Calculations on Fr4O5Te [No. 79] with HSE06 yield a computed band gap of 3.1 eV.

Calculations on C2EuMgO6 [No. 148] with r²SCAN yield an electrons per atom (filled shells, O 2p) of 4.4 and a band centre from the valence band top (filled shells, O 2p) of -7.09 eV.

With r²SCAN, we obtain for Ag2Sn3Sr2 [No. 12] a width of hyperbolic range of 0.00 eV and a mean interband ε2 from 800 to 2500 nm of 33.

With r2SCAN shifted to the HSE06 gap, we obtain for Ac2O6Pu [No. 58] an onset of direct absorption at 1 per μm of 2.98 eV, a computed onset above band gap of 0.22 eV, an onset of direct absorption at 10 per μm of 4.37 eV, a direct absorption at 589 nm of 0.00 per μm and an efficiency of an ideal solar cell 0.5 μm thick by direct absorption of 2.7 %.

Calculations on CoGeNiTi [No. 119] with r²SCAN yield a formation energy of -0.5 eV per atom.

Calculations on uranyl selenite (UO2(SeO3)) [No. 11] with r2SCAN+rVV10 yield a mean electron effective mass of 40.00 electron masses.

With r²SCAN, we obtain for AlCuHfNi [No. 164] a mean interband ε2 from 800 to 2500 nm of 27.

Calculations on BiK2O6Pa [No. 225] with HSE06 yield a computed band gap of 3.1 eV.

With r2SCAN+rVV10, we obtain for AlIn2Se4 [No. 121] a reflectance (450 nm) of 24 %, a reflectance (550 nm) of 21 %, a reflectance (633 nm) of 19 % and a reflectance (650 nm) of 18 %.

With r2SCAN+rVV10, we obtain for Ag2Br4F2Tc [No. 2] a formation energy of -1.0 eV per atom.

With r²SCAN, we obtain for Ca4AuN2 [Cmcm] an electrons per atom (filled shells, Au 5d) of 9.9, a band centre from the Fermi level (filled shells, Au 5d) of -5.05 eV, an electrons per atom (filled shells, N 2p) of 4.8 and a band centre from the Fermi level (filled shells, N 2p) of -1.86 eV.

Calculations on Al2MoO10Se2 [No. 62] with r²SCAN yield a r2SCAN gap without the coupling of 3.98 eV.

With r2SCAN+rVV10, we obtain for La6Sb3AsP2 [C2/m] an absorption of a small sphere in water (400 to 700 nm) of 11 μm²/μm³ and an absorption of a small sphere in water (700 to 1350 nm) of 5.3 μm²/μm³.

Calculations on CaHIO [No. 12] with r2SCAN+rVV10 yield a shear modulus of 12.4 GPa, a Young's modulus of 32.8 GPa, a Poisson ratio of 0.33, a density of 3.71 g/cm³, a hydrostatic bulk modulus of 30.2 GPa and a universal anisotropy index of 1.1.

With r2SCAN+rVV10, we obtain for CrCsPuS3 [No. 63] a volume of 28 Å³ per atom.

With r²SCAN, we obtain for MnRu4Ti3 [No. 123] a field gradient Vzz (Mn) of 0.28 ×10²¹ V/m², a field gradient's asymmetry (Mn) of 0.88, a quadrupole coupling size (Mn) of 2.23 MHz and a highest NQR line (Mn) of 0.602 MHz.

With r²SCAN, we obtain for Pd8Sc [No. 139] a resistivity times mean free path along worst axis of 9.53 ×10⁻¹⁶ Ω m².

With r²SCAN, we obtain for Pd6Zn2B [Fm-3m] a shear modulus of 50.6 GPa, a Young's modulus of 138 GPa, a Poisson ratio of 0.36, a density of 10.3 g/cm³, a hydrostatic bulk modulus of 169 GPa and a universal anisotropy index of 0.38.

With r²SCAN, we obtain for Ag2Al3Ba2 [No. 12] a plasma frequency of 3.38 eV, a rms Fermi velocity of 4.86 ×10⁵ m/s, a resistivity times mean free path of 22.9 ×10⁻¹⁶ Ω m², a lowest plasma frequency of 1.57 eV, a highest plasma frequency of 4.06 eV and a resistivity times mean free path along best axis of 14.6 ×10⁻¹⁶ Ω m².

Calculations on AgCu5F12 [No. 2] with r2SCAN+U yield a largest spin moment within a sphere of 0.80 μB.

Calculations on Cu2NbSn4Zr [No. 99] with r²SCAN yield a nearest neighbours (Cu–Sn) of 2.60 Å, a nearest neighbours (Sn–Sn) of 2.89 Å, a nearest neighbours (Nb–Sn) of 2.98 Å and a nearest neighbours (Zr–Sn) of 2.99 Å.

With r²SCAN, we obtain for potassium ytterbium tungstate (KYbW2O8) [No. 15] an other spins edge below the valence band top of 0.25 eV and an other spins edge above the conduction band bottom of 2.84 eV.

With r²SCAN, we obtain for Mg4Au2In [R-3m] a shear modulus of 21.5 GPa, a Young's modulus of 57.9 GPa, a Poisson ratio of 0.35, a density of 7.11 g/cm³, a hydrostatic bulk modulus of 62.7 GPa and a universal anisotropy index of 2.4.

With r2SCAN+U shifted to the HSE06 gap, we obtain for GeInNi2O6 [No. 1] a refractive index at 589 nm (nearly perpendicular to the ac plane) of 2.31, a refractive index at 589 nm (at 15° from c) of 3.12 and a refractive index at 589 nm (at 16° from a) of 3.53.

With r²SCAN, we obtain for AlAu2In [No. 11] an electrons per atom (filled shells, Al 3p) of 2.2 and a band centre from the Fermi level (filled shells, Al 3p) of -4.35 eV.

With r²SCAN, we obtain for CrCuHfS4 [No. 3] a mean Bader charge (Cu) of 0.62 e, a mean Bader charge (Cr) of 1.39 e, a mean Bader charge (Hf) of 2.22 e and a mean Bader charge (S) of -1.05 e.

With r²SCAN, we obtain for Co3GaV2 [No. 65] a quadrupole coupling size (Ga) of 23.0 MHz and a highest NQR line (Ga) of 11.8 MHz.

With r²SCAN, we obtain for HfLa2N2S2 [No. 139] an elastic constant (C11) of 268 GPa, an elastic constant (C12) of 98.7 GPa, an elastic constant (C13) of 48.0 GPa, an elastic constant (C33) of 180 GPa, an elastic constant (C44) of 48.9 GPa and an elastic constant (C66) of 107 GPa.

With r2SCAN+rVV10, we obtain for Cl6CsCuPu [No. 5] a magnetisation of 0.16 T and a spin polarisation at Fermi level of 100 %.

Calculations on Ta3W [No. 10] with r²SCAN yield a colour CIELAB (L*) of 75, a colour CIELAB (a*) of 0.00, a colour CIELAB (b*) of 0.00 and a colour CIELAB (C*) of 0.00.

With r²SCAN, we obtain for YMgRh2Si2 [P-3m1] a colour CIELAB (L*) of 75, a colour CIELAB (a*) of -7, a colour CIELAB (b*) of 7 and a colour CIELAB (C*) of 10.

Calculations on NaCa2GaCl6 [R3] with r2SCAN+rVV10 shifted to the HSE06 gap yield an onset of direct absorption at 1 per μm of 4.88 eV, a computed onset above band gap of 0.01 eV, an onset of direct absorption at 10 per μm of 5.27 eV, a direct absorption at 589 nm of 0.00 per μm and an efficiency of an ideal solar cell 0.5 μm thick by direct absorption of 0.0 %.